| crystal | symmetry | method | remark | energy of mixing from Cu2CdGeTe4 and Ag2CdGeTe4 in the I-42m structure [meV/atom] |
|---|---|---|---|---|
| CuAgCdGeTe4 | C2, no. 5 | WC | doubtful: it includes the strain energy of another functional's geometry | -2.960 |
| Cu3AgCd2Ge2Te8 | C2, no. 5 | WC | doubtful: it includes the strain energy of another functional's geometry | -0.525 |